Computed values

When GaLi₂ScTe₄ (#82) is calculated with SCAN+rVV10 (remark: doubtful), the hole mass (harmonic mean over directions) is 1.039 m_e.

We ran PET-OMat-S (machine-learned potential) on Ni₂Si₂V (#139) (remark: without LO-TO splitting) and found that its highest zone-center phonon frequency is 576 cm-1.

We ran LDA on NaO₂Ta (#194) and found that its static dielectric constant is 10.1.

We ran r2SCAN on LuNaPo₂ (#166) and found that its static dielectric constant is 15.5.